Calculated properties

[DD-r2SCAN] MgO (space group Fm-3m), interstitial O, in its lowest form at each charge (remark: not checked against measurements): relaxation volume (charge +1, Fermi level at the valence band top) = 13.1 Å³, relaxation volume (charge +1, Fermi level at the conduction band bottom) = 23.5 Å³
[RPBE] B2 NiAl (space group Pm-3m), Re on Ni's site (remark: not checked against measurements): relaxation volume = 6.0 Å³, slope of the formation energy with tensile biaxial strain in the (001) plane = -38 meV/%, slope of the formation energy with tensile strain under uniaxial stress along [100] = -12 meV/%
[DD-r2SCAN] alpha-gallium(III) nitride, Sn-for-Ga substitution (Sn_Ga), most stable configuration of each charge state (remark: not checked against measurements): relaxation volume (charge +1, Fermi level at the valence band top) = 6.7 Å³, relaxation volume (charge +1, Fermi level at the conduction band bottom) = 12.7 Å³, slope of the formation energy with tensile biaxial strain in the (001) plane (charge +1, Fermi level at the valence band top) = -166 meV/%, slope of the formation energy with tensile strain under uniaxial stress along [100] (charge +1, Fermi level at the valence band top) = -56 meV/%
[DFT (r2SCAN)] 3C-silicon carbide (space group #216), Cl-for-C substitution (Cl_C), most stable configuration of each charge state (remark: not checked against measurements): relaxation volume (charge +2, Fermi level at the valence band top) = 11.0 Å³, relaxation volume (charge +2, Fermi level at the conduction band bottom) = 10.1 Å³, slope of the formation energy with tensile biaxial strain in the (001) plane (charge +2, Fermi level at the valence band top) = -211 meV/%, slope of the formation energy with tensile strain under uniaxial stress along [110] (charge +2, Fermi level at the valence band top) = -112 meV/%
[r2SCAN (VASP)] gallium antimonide (space group #216), B substituting for Ga at the (110) antiphase boundary, defect charge of 0: relaxation volume (far from the fault) = -25.2 Å³
[DFT (r2SCAN)] θ-tantalum mononitride (space group #187), Ru-for-Ta substitution (Ru_Ta) (remark: not checked against measurements): relaxation volume = -0.4 Å³, slope of the formation energy with tensile biaxial strain in the (001) plane = -57 meV/%, slope of the formation energy with tensile strain under uniaxial stress along [100] (minimum over orientations) = -44 meV/%, slope of the formation energy with tensile strain under uniaxial stress along [100] (maximum over orientations) = 29 meV/%
[DFT (r2SCAN)] rhodium metal (space group #225), P substitutional (P_Rh) (remark: the same calculation in PBEsol missed its lab check): relaxation volume = -1.7 Å³, slope of the formation energy with tensile biaxial strain in the (111) plane = 45 meV/%, slope of the formation energy with tensile strain under uniaxial stress along [100] = 12 meV/%
[DFT (r2SCAN)] Al2La (space group Fd-3m), interstitial La, having pushed one Al off its site: relaxation volume (192-site supercell) = 59.6 Å³, distance from the defect atom to the nearest Al atom = 2.98 Å
[hybrid DFT (HSE06)] wurtzite zinc(II) oxide (space group #186), complex of a Mg-for-Zn substitution and a missing Zn atom (Mg_Zn–V_Zn), in the lowest-lying minimum on its diffusion path (remark: a rival form or path lies close; not checked against measurements): relaxation volume (charge -2, Fermi level at the valence band top) = 2.0 Å³, relaxation volume (charge -2, Fermi level at the conduction band bottom) = -3.2 Å³
[RPBE] fluorite-type cobalt disilicide (space group #225), complex of an Al-for-Co substitution and a missing Co atom (Al_Co–V_Co), in the lowest-lying minimum on its diffusion path (remark: a rival form or path lies close; not checked against measurements): relaxation volume = 5.4 Å³
[DFT (PBEsol)] 2H-aluminum nitride, complex of a Si-for-Al substitution and a missing Al atom (Si_Al–V_Al), in the lowest-lying minimum on its diffusion path (remark: a rival form or path lies close; not checked against measurements): relaxation volume (charge -2, Fermi level at the valence band top) = 1.4 Å³, relaxation volume (charge -2, Fermi level at the conduction band bottom) = -11.8 Å³
[DFT (r2SCAN)] beta-silicon nitride, C at an interstitial site (Cᵢ), most stable configuration of each charge state (remark: not checked against measurements): relaxation volume (charge 0) = 5.1 Å³
[DFT (r2SCAN)] Al₃Ni intermetallic (space group #62), Al interstitial (Alᵢ), most favourable hollow-site position identified, excluding dumbbell configurations: relaxation volume (128-site supercell) = 15.6 Å³
[DFT (r2SCAN)] ruthenium monosilicide (space group #221), Co-for-Si substitution (Co_Si): relaxation volume (216-site supercell) = -1.2 Å³, distance from the defect atom to the nearest Ru atom = 2.58 Å, Bader charge of the Co defect atom = 0.41 e, local magnetic moment of the Co defect atom along the cell's = 1.97 μB
[DFT (PBEsol)] MnP-type nickel monosilicide, W-for-Ni substitution (W_Ni) (remark: not checked against measurements): relaxation volume = 9.3 Å³, slope of the formation energy with tensile biaxial strain in the (001) plane = -66 meV/%, slope of the formation energy with tensile strain under uniaxial stress along [100] = -71 meV/%
[DFT (r2SCAN)] θ-Al2O3 (space group C2/m), interstitial H, in the lowest form on its migration path (remark: not checked against measurements): relaxation volume (charge -1, Fermi level at the valence band top) = 5.7 Å³, relaxation volume (charge -1, Fermi level at the conduction band bottom) = -1.5 Å³
[DFT (r2SCAN)] m-zirconium dioxide, complex of an O interstitial and an O interstitial (Oᵢ–Oᵢ), most stable configuration of each charge state (remark: not checked against measurements): relaxation volume (charge +1, Fermi level at the valence band top) = 9.6 Å³, relaxation volume (charge +1, Fermi level at the conduction band bottom) = 9.7 Å³
[hybrid DFT (HSE06)] rutile germania (space group #136), Si at an interstitial site (Siᵢ), in the lowest-lying minimum on its diffusion path (remark: not checked against measurements): relaxation volume (charge +4, Fermi level at the valence band top) = 20.9 Å³, relaxation volume (charge +4, Fermi level at the conduction band bottom) = 54.7 Å³
[DFT (r2SCAN)] molybdenum monocarbide (space group #187), V_Mo–H complex, hydrogen with 1 C in its first coordination shell (remark: rough, from a coarse k-mesh): relaxation volume = -1.0 Å³
[hybrid DFT (HSE06)] bixbyite yttria, missing O atom (V_O), most stable configuration of each charge state (remark: not checked against measurements): relaxation volume (charge 0) = 1.4 Å³, slope of the formation energy with tensile biaxial strain in the (001) plane (charge 0, minimum over orientations) = -22 meV/%, slope of the formation energy with tensile biaxial strain in the (001) plane (charge 0, maximum over orientations) = -7 meV/%, slope of the formation energy with tensile strain under uniaxial stress along [110] (charge 0, minimum over orientations) = -14 meV/%, slope of the formation energy with tensile strain under uniaxial stress along [110] (charge 0, maximum over orientations) = 3 meV/%
[RPBE] gold (space group #225), Ti substitutional (Ti_Au) (remark: the same calculation in PBEsol missed its lab check): relaxation volume = -1.9 Å³, slope of the formation energy with tensile biaxial strain in the (111) plane = 8 meV/%, slope of the formation energy with tensile strain under uniaxial stress along [100] = 1 meV/%
[DFT (r2SCAN)] diamond cubic silicon (space group #227), Mg substitutional (Mg_Si), most stable configuration of each charge state: relaxation volume (charge -1, Fermi level at the valence band top) = 11.0 Å³, relaxation volume (charge -1, Fermi level at the conduction band bottom) = 13.9 Å³, slope of the formation energy with tensile biaxial strain in the (001) plane (charge -1, Fermi level at the valence band top) = -84 meV/%, slope of the formation energy with tensile strain under uniaxial stress along [110] (charge -1, Fermi level at the valence band top, minimum over orientations) = -64 meV/%, slope of the formation energy with tensile strain under uniaxial stress along [110] (charge -1, Fermi level at the valence band top, maximum over orientations) = -15 meV/%
[HSEsol] alpha-quartz silicon dioxide (space group #154), Pt-for-Si substitution (Pt_Si), most stable configuration of each charge state (remark: a doubtful state; depends on the cell's size; not checked against measurements): relaxation volume (charge -1, Fermi level at the valence band top) = 40.0 Å³, relaxation volume (charge -1, Fermi level at the conduction band bottom) = 23.4 Å³
[DFT (PBEsol)] hafnia (space group #29), F at an interstitial site (Fᵢ), in the lowest-lying minimum on its diffusion path (remark: not checked against measurements): relaxation volume (charge -1, Fermi level at the valence band top) = 6.2 Å³, relaxation volume (charge -1, Fermi level at the conduction band bottom) = 4.4 Å³